Computed values

PET-OMAD-S (machine-learned potential) predicts that TaWC2 (R-3m) has a cell volume per atom of 10.6 A^3/atom.